Computed values

Formula  Symmetry  Functional  Remark  Result
triclinic Fe3GaO4F4  P1  r2SCAN+U  -  largest atomic moment 3.89 μB; magnetisation 0.00 T; lead of parallel spins over the best other order -159 meV per magnetic atom
tetragonal Y2MnBBi  P4/mmm  r2SCAN+rVV10  -  largest atomic moment 1.88 μB; magnetisation 0.04 T; size of the spin polarisation at Fermi level 8 %; lead of parallel spins over the best other order -33 meV per magnetic atom
La3O4  C2/m  r²SCAN  -  largest atomic moment 0.26 μB; magnetisation 0.00 T; lead of parallel spins over the best other order -1.2 meV per magnetic atom
orthorhombic lanthanum cobalt sulfide (La2Co2S5)  Pbam  r2SCAN+rVV10  -  largest atomic moment 2.18 μB; magnetisation 0.00 T; lead of parallel spins over the best other order -183 meV per magnetic atom
CuCd3(O2)4  P-1  r2SCAN+U  -  largest atomic moment 0.61 μB; magnetisation 0.00 T; lead of parallel spins over the best other order -38 meV per magnetic atom
monoclinic bismuth cobalt oxide (Bi2Co2O5)  Pc  r2SCAN+U+rVV10  -  largest atomic moment 2.49 μB; magnetisation 0.00 T; lead of parallel spins over the best other order -31 meV per magnetic atom
tetragonal SrCaFe3RuSi4  P4/nmm  r²SCAN  the magnetic order is undecided  largest atomic moment 2.54 μB; magnetisation 0.00 T; size of the spin polarisation at Fermi level 0.00 %; lead of parallel spins over the best other order -15 meV per magnetic atom
SrPbLa2Ni2Ru2O12  P-1  r²SCAN  the magnetic order is undecided  largest atomic moment 1.62 μB; magnetisation 0.00 T; lead of parallel spins over the best other order -8 meV per magnetic atom